In4MnCuSe8 in R3m, no. 160; r2SCAN+rVV10; E_f -0.6 eV/atom